compound  symmetry  system  method  remark  result  experiment
NiAgF4  C2/m, no. 12  on the lattice of PdAgF4  PBEsol+DMFT  -  calculated bandgap energy 0.00 eV  -
Ge4SSe2Te  Pm, no. 6  +1.5% shear strain between [010] and [100]  HSE06 hybrid DFT  -  calculated bandgap energy 0.98 eV  -
MgSc4Ag2Zn  R-3m, no. 166  -  r2SCAN meta-GGA  -  DOS within ~0.2 eV of EF 0.817 states/eV per atom; G_Hill 33.67 GPa; Hill-averaged Young's modulus 87.96 GPa; C11 132.2 GPa; C12 55.96 GPa; C13 39.51 GPa  -
FeCo3Pd  P1, no. 1  P1 order  EAM (force field)  -  average volume per atom 12.1 Å^3/atom  -
NiPd7Al8  Cm, no. 8  -  GGA-PBEsol  -  DOS within ~0.4 eV of EF 0.426 states/eV per atom  -
W3MoO12  I4mm, no. 107  at 3 GPa  GGA-PBEsol  doubtful  electron effective mass m* 0.23 mₑ  -
PdFeCl4  I-4, no. 82  spins 90° spiral  WC  -  maximum spin magnetic moment on a single atom 3.484 μ_B; energy difference E − E(ferromagnetic start) 26.19 meV per Fe atom  -
21R-SiC  R3m  +4.5% shear strain between [1-100] and [0001]  GGA-PBEsol  -  mh* (harmonic average over directions) 0.582 mₑ; E_strain 10.51 meV/atom; shear stress 7.218 GPa  unstrained SiC (6H, P63mc): hole mass = 1 m_e
CsRuO3  P21/c, no. 14  -  GGA-PBEsol  not the ground state  G_Hill 9.41 GPa; Hill-averaged Young's modulus 24.80 GPa; ν (Hill average) 0.318; longitudinal sound velocity vl (polycrystalline) 2.760 km s⁻¹; aggregate shear-wave velocity VS 1.427 km s⁻¹; Debye temperature from elastic wave velocities 174.5 K  -
HfNi4Zn2Ge  P4/mmm, no. 123  -  GGA-PBEsol  -  E_f -0.34 eV atom⁻¹  -
BaAgNaSe2  Cmme, no. 67  -  r2SCAN meta-GGA  -  average volume per atom 27.0 Å^3/atom  -
In2Sc3AlN6  Pm, no. 6  -  HSE12s  -  calculated direct band gap 2.856 eV; mh* (harmonic average over directions) 0.434 mₑ  -
MgHg4S5  P3m1, no. 156  -3% uniaxial strain along [1-100]  r2SCAN meta-GGA  -  E_strain 3.140 meV/atom; uniaxial stress σ (positive in tension) -1.243 GPa  -
C14H16Ag2N6O8  P-1, no. 2  at 2 GPa  HSE06+D3(BJ)  -  calculated bandgap energy 4.08 eV  -
Lu3PBi2  P-3m1, no. 164  -0.75% biaxial strain in the (0001) plane  r2SCAN meta-GGA  -  average volume per atom 26.4 Å^3/atom  -
CaPdAlGe  R3m, no. 160  -  vdW-DF2  -  DOS within ~0.2 eV of EF 0.569 states/eV per atom; mean carrier speed at the Fermi energy 4.719 10⁵ m/s  -